First-principles data

HSE06@PBE predicts that PbSiC2 (#156) (on the lattice of SnSiC2) has a calculated Eg (direct) of 2.013 eV.

PET-OMat-S (machine-learned potential) predicts that AgCrS2 (silver chromium disulfide) (#160) has a VRH shear modulus G of 27.99 GPa, an E_VRH of 74.52 GPa, an elastic constant C11 of 109.7 GPa, an elastic constant C12 of 40.90 GPa, an elastic constant C13 of 55.91 GPa and an elastic constant C33 of 152.3 GPa.